Computed values

C (Fd-3m), Al on C's site next to interstitial H, in its lowest form at each charge / HSE (remark: the pair may not be bound) / change in formation energy at a hydrostatic volume change of -1.5% (charge -1, Fermi level at the valence band top) 665 meV / change in formation energy at a hydrostatic volume change of +1.5% (charge -1, Fermi level at the valence band top) -652 meV / change in formation energy at -2% biaxial strain in the (001) plane in the most favourable orientation (charge -1, Fermi level at the valence band top) 1203 meV / change in formation energy at +2% biaxial strain in the (001) plane in the most favourable orientation (charge -1, Fermi level at the valence band top) -1892 meV / change in formation energy at -1% strain under uniaxial stress along [110] in the most favourable orientation (charge -1, Fermi level at the valence band top) 235 meV / change in formation energy at +1% strain under uniaxial stress along [110] in the most favourable orientation (charge -1, Fermi level at the valence band top) -585 meV